HSE06 on r²SCAN geometries predicts that β-Ga2O3 (C2/m) with Al on 2.5% of the Ga sites (9.5×10²⁰ cm⁻³) (periodic array of neutral dopants, site beside 6 O, at the undoped r2SCAN lattice, site symmetry m, no spin-orbit coupling) (remark: not checked against measurements; another form is close in energy, and other methods may prefer it) has a CB group velocity divided by that of the pristine host, corrected for supercell folding and taken at the level one electron per impurity atom would reach of 0.99, an unfolded conduction-band spectral weight at the Fermi level expected for one electron per dopant of 100 %, an Al contribution to the conduction band at the energy reached by filling it with one electron per dopant of 0.4 % and a projected weight of the undoped conduction band on the atom to be replaced, at the level one electron per dopant would reach of 1.3 %.

r²SCAN on r²SCAN+rVV10 geometries predicts that 2H-WS2 (P63/mmc) with As on 1.56% of the S sites (5.7×10²⁰ cm⁻³) (bulk layered crystal, periodic array of neutral dopants, at the undoped r2SCAN+rVV10 lattice, no spin-orbit coupling) (remark: not checked against measurements) has a band velocity at E_F normalised to the undoped value after correction for band folding by the dopant array of 0.96, a spectral weight of the unfolded band at the Fermi surface of 88 %, an arsenic admixture in the band at the Fermi energy of 3.0 % and a projection of the pristine host band onto the atom the dopant replaces, at the Fermi surface of 0.5 %.

LAK on r²SCAN geometries predicts that ZnO (P63mc) with S on 6.25% of the O sites (2.6×10²¹ cm⁻³) (periodic array of neutral dopants, at the undoped r2SCAN lattice, no spin-orbit coupling) (remark: not checked against measurements) has a CB group velocity divided by that of the pristine host, corrected for supercell folding and taken at the level one electron per impurity atom would reach of 1.02, an unfolded conduction-band spectral weight at the Fermi level expected for one electron per dopant of 92 %, a S contribution to the conduction band at the energy reached by filling it with one electron per dopant of 2.6 % and a projected weight of the undoped conduction band on the atom to be replaced, at the level one electron per dopant would reach of 3.5 %.

r2SCAN predicts that bulk SiGe (F-43m) in which Sn substitutes for 6.25% of the Si (N_Sn = 1.5×10²¹ cm⁻³) (ordered alloy, periodic array of neutral dopants, at the undoped r2SCAN lattice, no spin-orbit coupling) (remark: not checked against measurements) has a CB group velocity divided by that of the pristine host, corrected for supercell folding and taken at the level one electron per impurity atom would reach of 1.01, an unfolded conduction-band spectral weight at the Fermi level expected for one electron per dopant of 97 %, a Sn contribution to the conduction band at the energy reached by filling it with one electron per dopant of 3.9 % and a projected weight of the undoped conduction band on the atom to be replaced, at the level one electron per dopant would reach of 3.0 %.

HSE06 on r²SCAN geometries predicts that crystalline silicon (Fd-3m) with 3.9×10²⁰ cm⁻³ of boron impurities occupying 0.781% of the lattice sites (periodic array of neutral dopants, at the undoped r2SCAN lattice, no spin-orbit coupling) (remark: not checked against measurements) has a band velocity at E_F normalised to the undoped value after correction for band folding by the dopant array of 1, a spectral weight of the unfolded band at the Fermi surface of 99 %, a boron admixture in the band at the Fermi energy of 1.3 % and a projection of the pristine host band onto the atom the dopant replaces, at the Fermi surface of 0.8 %.

TASK on r²SCAN geometries gives GaAs (F-43m) with Si on 3.7% of the As sites (8.1×10²⁰ cm⁻³) (periodic array of neutral dopants, at the undoped r2SCAN lattice, no spin-orbit coupling) (remark: not checked against measurements) a band velocity at E_F normalised to the undoped value after correction for band folding by the dopant array of 1, a spectral weight of the unfolded band at the Fermi surface of 92 %, a silicon admixture in the band at the Fermi energy of 5.4 % and a projection of the pristine host band onto the atom the dopant replaces, at the Fermi surface of 2.7 %.

r2SCAN predicts that F-43m 3C-SiC with 1.56% N occupancy of the C site (7.6×10²⁰ cm⁻³) (periodic array of neutral dopants, at the undoped r2SCAN lattice, no spin-orbit coupling) (remark: not checked against measurements) has a band velocity at E_F normalised to the undoped value after correction for band folding by the dopant array of 1, a spectral weight of the unfolded band at the Fermi surface of 97 %, a nitrogen admixture in the band at the Fermi energy of 1.3 % and a projection of the pristine host band onto the atom the dopant replaces, at the Fermi surface of 0.4 %.

HSE06 on r²SCAN+rVV10 geometries predicts that 2H-phase WSe2 (P63/mmc) with 4.17% Ta-for-W substitution (dopant concentration 6.7×10²⁰ cm⁻³) (bulk layered crystal, periodic array of neutral dopants, at the undoped r2SCAN+rVV10 lattice, no spin-orbit coupling) (remark: not checked against measurements) has a band velocity at E_F normalised to the undoped value after correction for band folding by the dopant array of 0.99, a spectral weight of the unfolded band at the Fermi surface of 85 %, a tantalum admixture in the band at the Fermi energy of 6.0 % and a projection of the pristine host band onto the atom the dopant replaces, at the Fermi surface of 3.1 %.

r2SCAN predicts that heavily zirconium-doped ZnO (P63mc, 6.25% of the zinc replaced, 2.6×10²¹ dopant atoms/cm³) (periodic array of neutral dopants, at the undoped r2SCAN lattice, no spin-orbit coupling) (remark: not checked against measurements) has a band velocity at E_F normalised to the undoped value after correction for band folding by the dopant array of 0.95, a spectral weight of the unfolded band at the Fermi surface of 87 %, a zirconium admixture in the band at the Fermi energy of 5.0 % and a projection of the pristine host band onto the atom the dopant replaces, at the Fermi surface of 2.5 %.

HSE06 on r²SCAN geometries predicts that heavily bromine-doped ZnO (P63mc, 6.25% of the oxygen replaced, 2.6×10²¹ dopant atoms/cm³) (periodic array of neutral dopants, at the undoped r2SCAN lattice, no spin-orbit coupling) (remark: not checked against measurements) has a band velocity at E_F normalised to the undoped value after correction for band folding by the dopant array of 1.03, a spectral weight of the unfolded band at the Fermi surface of 84 %, a bromine admixture in the band at the Fermi energy of 2.0 % and a projection of the pristine host band onto the atom the dopant replaces, at the Fermi surface of 3.6 %.

LAK on r²SCAN geometries gives SiGe (space group F-43m) doped with 7.3×10²⁰ cm⁻³ Bi occupying 3.12% of the Si sublattice (ordered alloy, periodic array of neutral dopants, at the undoped r2SCAN lattice, no spin-orbit coupling) (remark: not checked against measurements; the band is ill-defined at some k-points; the mass is rough, as the band is strongly mixed) a band velocity at E_F normalised to the undoped value after correction for band folding by the dopant array of 0.93.

r2SCAN gives heavily zirconium-doped ZnO (P63mc, 2.78% of the zinc replaced, 1.2×10²¹ dopant atoms/cm³) (periodic array of neutral dopants, at the undoped r2SCAN lattice, no spin-orbit coupling) (remark: not checked against measurements) a band velocity at E_F normalised to the undoped value after correction for band folding by the dopant array of 0.98, a spectral weight of the unfolded band at the Fermi surface of 96 %, a zirconium admixture in the band at the Fermi energy of 1.2 % and a projection of the pristine host band onto the atom the dopant replaces, at the Fermi surface of 1.2 %.

TASK on r²SCAN geometries predicts that Ge-doped InGaZnO4 (R3m, 25% of Ga sites substituted, 3.1×10²¹ cm⁻³) (crystal with Ga and Zn in separate layers, periodic array of neutral dopants, at the undoped r2SCAN lattice, no spin-orbit coupling) (remark: not checked against measurements) has a band velocity at E_F normalised to the undoped value after correction for band folding by the dopant array of 1.02, a spectral weight of the unfolded band at the Fermi surface of 91 %, a germanium admixture in the band at the Fermi energy of 12 % and a projection of the pristine host band onto the atom the dopant replaces, at the Fermi surface of 4.8 %.

LAK on r²SCAN geometries predicts that β-phase Ga2O3 (C2/m) at a doping level of 1.6×10²¹ cm⁻³ (Sc substituting for 4.17% of the Ga atoms) (periodic array of neutral dopants, site beside 6 O, at the undoped r2SCAN lattice, site symmetry m, no spin-orbit coupling) (remark: not checked against measurements) has a CB group velocity divided by that of the pristine host, corrected for supercell folding and taken at the level one electron per impurity atom would reach of 0.99, an unfolded conduction-band spectral weight at the Fermi level expected for one electron per dopant of 97 %, a Sc contribution to the conduction band at the energy reached by filling it with one electron per dopant of 0.6 % and a projected weight of the undoped conduction band on the atom to be replaced, at the level one electron per dopant would reach of 2.1 %.

TASK on r²SCAN geometries gives InP (space group F-43m) doped with 3.1×10²⁰ cm⁻³ Ge occupying 1.56% of the P sublattice (periodic array of neutral dopants, at the undoped r2SCAN+rVV10 lattice, no spin-orbit coupling) (remark: not checked against measurements; its carriers are neither clearly free nor bound) a band velocity relative to the undoped band's (corrected for the array's band folding, valence band, at the level that one hole per dopant would reach) of 0.84, a spectral weight retained by the unfolded valence band at the level one hole per dopant would reach of 63 %, a share of the band on Ge (valence band, at the level that one hole per dopant would reach) of 12 % and a share of the band on the replaced atom before doping (valence band, at the level that one hole per dopant would reach) of 1.2 %.

TASK on r²SCAN geometries gives ZnO (P63mc) with Ge on 6.25% of the Zn sites (2.6×10²¹ cm⁻³) (periodic array of neutral dopants, at the undoped r2SCAN lattice, no spin-orbit coupling) (remark: not checked against measurements) a CB group velocity divided by that of the pristine host, corrected for supercell folding and taken at the level one electron per impurity atom would reach of 0.85, an unfolded conduction-band spectral weight at the Fermi level expected for one electron per dopant of 63 %, a Ge contribution to the conduction band at the energy reached by filling it with one electron per dopant of 9.0 % and a projected weight of the undoped conduction band on the atom to be replaced, at the level one electron per dopant would reach of 2.7 %.

TASK on r²SCAN geometries predicts that Ge (Fd-3m) with N on 0.781% of the Ge sites (3.4×10²⁰ cm⁻³) (periodic array of neutral dopants, at the undoped r2SCAN lattice, no spin-orbit coupling, conduction band edge taken at L) (remark: not checked against measurements) has a CB group velocity divided by that of the pristine host, corrected for supercell folding and taken at the level one electron per impurity atom would reach of 0.67, an unfolded conduction-band spectral weight at the Fermi level expected for one electron per dopant of 81 %, a N contribution to the conduction band at the energy reached by filling it with one electron per dopant of 3.3 % and a projected weight of the undoped conduction band on the atom to be replaced, at the level one electron per dopant would reach of 0.8 %.

r2SCAN gives SiGe (space group F-43m) doped with 7.3×10²⁰ cm⁻³ Pb occupying 3.12% of the Ge sublattice (ordered alloy, periodic array of neutral dopants, at the undoped r2SCAN lattice, no spin-orbit coupling) (remark: not checked against measurements) a CB group velocity divided by that of the pristine host, corrected for supercell folding and taken at the level one electron per impurity atom would reach of 1, an unfolded conduction-band spectral weight at the Fermi level expected for one electron per dopant of 96 %, a Pb contribution to the conduction band at the energy reached by filling it with one electron per dopant of 2.1 % and a projected weight of the undoped conduction band on the atom to be replaced, at the level one electron per dopant would reach of 1.6 %.

TASK on r²SCAN geometries predicts that GaAs (space group F-43m) doped with 6.9×10²⁰ cm⁻³ Si occupying 3.12% of the Ga sublattice (periodic array of neutral dopants, at the undoped r2SCAN lattice, no spin-orbit coupling) (remark: not checked against measurements) has a band velocity at E_F normalised to the undoped value after correction for band folding by the dopant array of 0.99, a spectral weight of the unfolded band at the Fermi surface of 83 %, a silicon admixture in the band at the Fermi energy of 6.3 % and a projection of the pristine host band onto the atom the dopant replaces, at the Fermi surface of 1.9 %.

r2SCAN gives SiGe (F-43m) with C on 3.7% of the Ge sites (8.7×10²⁰ cm⁻³) (ordered alloy, periodic array of neutral dopants, at the undoped r2SCAN lattice, no spin-orbit coupling) (remark: not checked against measurements) a CB group velocity divided by that of the pristine host, corrected for supercell folding and taken at the level one electron per impurity atom would reach of 0.96, an unfolded conduction-band spectral weight at the Fermi level expected for one electron per dopant of 87 %, a C contribution to the conduction band at the energy reached by filling it with one electron per dopant of 2.9 % and a projected weight of the undoped conduction band on the atom to be replaced, at the level one electron per dopant would reach of 2.0 %.

r2SCAN gives β-Ga2O3 (C2/m) with Cl on 1.11% of the O sites (6.3×10²⁰ cm⁻³) (periodic array of neutral dopants, site beside 3 Ga (1 of them tetrahedral), at the undoped r2SCAN lattice, no spin-orbit coupling) (remark: not checked against measurements) a band velocity at E_F normalised to the undoped value after correction for band folding by the dopant array of 1, a spectral weight of the unfolded band at the Fermi surface of 99 %, a chlorine admixture in the band at the Fermi energy of 0.6 % and a projection of the pristine host band onto the atom the dopant replaces, at the Fermi surface of 0.6 %.

r2SCAN gives 4H-SiC (P63mc) with Sn on 1.56% of the C sites (7.6×10²⁰ cm⁻³) (periodic array of neutral dopants, site beside 4 Si (hexagonal), at the undoped r2SCAN lattice, site symmetry 3m, no spin-orbit coupling) (remark: not checked against measurements; another form is close in energy, and other methods may prefer it) a CB group velocity divided by that of the pristine host, corrected for supercell folding and taken at the level one electron per impurity atom would reach of 0.98, an unfolded conduction-band spectral weight at the Fermi level expected for one electron per dopant of 96 %, a Sn contribution to the conduction band at the energy reached by filling it with one electron per dopant of 2.9 % and a projected weight of the undoped conduction band on the atom to be replaced, at the level one electron per dopant would reach of 0.3 %.

HSE06 on r²SCAN geometries gives 3C-SiC (F-43m) with Sn on 3.7% of the C sites (1.8×10²¹ cm⁻³) (periodic array of neutral dopants, at the undoped r2SCAN lattice, no spin-orbit coupling) (remark: not checked against measurements) a CB group velocity divided by that of the pristine host, corrected for supercell folding and taken at the level one electron per impurity atom would reach of 0.99, an unfolded conduction-band spectral weight at the Fermi level expected for one electron per dopant of 84 %, a Sn contribution to the conduction band at the energy reached by filling it with one electron per dopant of 5.8 % and a projected weight of the undoped conduction band on the atom to be replaced, at the level one electron per dopant would reach of 1.2 %.

LAK on r²SCAN geometries gives the 3C polytype of SiC (F-43m) with tellurium substituting for 3.12% of the carbon at a dopant density of 1.5×10²¹ cm⁻³ (periodic array of neutral dopants, at the undoped r2SCAN lattice, no spin-orbit coupling) (remark: not checked against measurements; the mass is rough, as the band is strongly mixed) a band velocity at E_F normalised to the undoped value after correction for band folding by the dopant array of 1.

LAK on r²SCAN geometries predicts that crystalline germanium (Fd-3m) with 8.1×10²⁰ cm⁻³ of aluminum impurities occupying 1.85% of the lattice sites (periodic array of neutral dopants, at the undoped r2SCAN lattice, no spin-orbit coupling, conduction band edge taken at L) (remark: not checked against measurements) has a band velocity at E_F normalised to the undoped value after correction for band folding by the dopant array of 0.99, a spectral weight of the unfolded band at the Fermi surface of 96 %, an aluminum admixture in the band at the Fermi energy of 2.2 % and a projection of the pristine host band onto the atom the dopant replaces, at the Fermi surface of 1.9 %.

r2SCAN gives β-Ga2O3 (C2/m) with Nb on 4.17% of the Ga sites (1.6×10²¹ cm⁻³) (periodic array of neutral dopants, site beside 6 O, at the undoped r2SCAN lattice, site symmetry m, no spin-orbit coupling) (remark: not checked against measurements; dopant states pin the Fermi level, so the carrier count is an estimate) a band velocity relative to the undoped band's (corrected for the array's band folding, conduction band, at the level that 0.5 electrons per dopant would reach) of 0.95, a spectral weight kept by the unfolded band (conduction band, at the level that 0.5 electrons per dopant would reach) of 90 %, a share of the band on Nb (conduction band, at the level that 0.5 electrons per dopant would reach) of 4.6 % and a share of the band on the replaced atom before doping (conduction band, at the level that 0.5 electrons per dopant would reach) of 2.2 %.

HSE06 on r²SCAN geometries predicts that Si (Fd-3m) with Al on 1.56% of the Si sites (7.7×10²⁰ cm⁻³) (periodic array of neutral dopants, at the undoped r2SCAN lattice, no spin-orbit coupling) (remark: not checked against measurements) has a band velocity at E_F normalised to the undoped value after correction for band folding by the dopant array of 0.99, a spectral weight of the unfolded band at the Fermi surface of 87 %, an aluminum admixture in the band at the Fermi energy of 4.2 % and a projection of the pristine host band onto the atom the dopant replaces, at the Fermi surface of 1.6 %.

HSE06 on r²SCAN geometries gives P-4m2 Si3Ge doped with 1.5×10²¹ cm⁻³ Sn (4.17% of the Si sites) (ordered alloy, periodic array of neutral dopants, site beside 2 Si and 2 Ge, at the undoped r2SCAN lattice, site symmetry mm2, no spin-orbit coupling) (remark: not checked against measurements; another form is close in energy, and other methods may prefer it) a CB group velocity divided by that of the pristine host, corrected for supercell folding and taken at the level one electron per impurity atom would reach of 1, an unfolded conduction-band spectral weight at the Fermi level expected for one electron per dopant of 97 %, a Sn contribution to the conduction band at the energy reached by filling it with one electron per dopant of 4.1 % and a projected weight of the undoped conduction band on the atom to be replaced, at the level one electron per dopant would reach of 3.0 %.

LAK on r²SCAN+rVV10 geometries gives 2H-phase WSe2 (P63/mmc) with 1.56% P-for-Se substitution (dopant concentration 5.0×10²⁰ cm⁻³) (bulk layered crystal, periodic array of neutral dopants, at the undoped r2SCAN+rVV10 lattice, no spin-orbit coupling) (remark: not checked against measurements) a band velocity at E_F normalised to the undoped value after correction for band folding by the dopant array of 0.93, a spectral weight of the unfolded band at the Fermi surface of 74 %, a phosphorus admixture in the band at the Fermi energy of 5.7 % and a projection of the pristine host band onto the atom the dopant replaces, at the Fermi surface of 0.4 %.

HSE06 on r²SCAN geometries gives the 4H polytype of SiC (P6₃mc) with nitrogen substituted for 2.08% of its silicon atoms (1.0×10²¹ dopants per cm³) (periodic array of neutral dopants, site beside 4 C (hexagonal), at the undoped r2SCAN lattice, site symmetry 3m, no spin-orbit coupling) (remark: not checked against measurements; another form is close in energy, and other methods may prefer it) a CB group velocity divided by that of the pristine host, corrected for supercell folding and taken at the level one electron per impurity atom would reach of 0.97, an unfolded conduction-band spectral weight at the Fermi level expected for one electron per dopant of 94 %, a N contribution to the conduction band at the energy reached by filling it with one electron per dopant of 2.9 % and a projected weight of the undoped conduction band on the atom to be replaced, at the level one electron per dopant would reach of 1.5 %.

TASK on r²SCAN geometries predicts that F-43m 3C-SiC with 0.926% Bi occupancy of the C site (4.5×10²⁰ cm⁻³) (periodic array of neutral dopants, at the undoped r2SCAN lattice, no spin-orbit coupling) (remark: not checked against measurements; the mass is rough, as the band is strongly mixed) has a band velocity at E_F normalised to the undoped value after correction for band folding by the dopant array of 1.01.

r2SCAN predicts that Si (Fd-3m) with Pb on 3.12% of the Si sites (1.5×10²¹ cm⁻³) (periodic array of neutral dopants, at the undoped r2SCAN lattice, no spin-orbit coupling) (remark: not checked against measurements) has a CB group velocity divided by that of the pristine host, corrected for supercell folding and taken at the level one electron per impurity atom would reach of 1.01, an unfolded conduction-band spectral weight at the Fermi level expected for one electron per dopant of 96 %, a Pb contribution to the conduction band at the energy reached by filling it with one electron per dopant of 4.8 % and a projected weight of the undoped conduction band on the atom to be replaced, at the level one electron per dopant would reach of 3.1 %.